Calculated properties

Crystal & Case & Functional & Remark & Result \\
\hline
clean Cu(111) & reaction Ru(EtCp)2 → C14H17Ru* + H* (by C-H scission; Ru(EtCp)2 = bis(ethylcyclopentadienyl)ruthenium) at a full inhibitor layer of 1-hexene (bound by BuCHCH2 → C6H11* + ½ H2; 2.7 per nm²), less one molecule per cell,, 1.48 nm² cell, gas at 10 Pa & transition-state theory on rev-vdW-DF2//r²SCAN+rVV10 & not checked against measurements; an unconfirmed saddle; with estimated vibrations & Arrhenius activation energy of the reaction from the adsorbed state (250 °C) 1.17 eV; log10 of the rate constant of the reaction from the adsorbed state in s⁻¹ (250 °C) 2.6; log10 of the reverse rate constant in s⁻¹ (250 °C) 5.1; log10 of the reaction probability per collision (250 °C) -6.7 \\
wurtzite CoO(0001) with 5.7 bridging OH per nm² (a model of cobalt's native oxide) & reaction [C2H5O]* + Hf(NMe2)4 → NMe2* + [C2H5O]Hf(NMe2)3 (Hf(NMe2)4 = tetrakis(dimethylamido)hafnium) at a full inhibitor layer of ethanol (bound by EtOH + OH* → C2H5O* + H2O; 5.7 per nm²), 1.40 nm² cell, gas at 10 Pa & transition-state theory on optB88-vdW//r²SCAN+rVV10 & not checked against measurements; an unconfirmed saddle; this method nearly closes the oxide's gap; with estimated vibrations & Arrhenius activation energy of the reaction from the adsorbed state (250 °C) 2.12 eV; log10 of the rate constant of the reaction from the adsorbed state in s⁻¹ (250 °C) -10.6; log10 of the reaction probability per collision (250 °C) -22.3 \\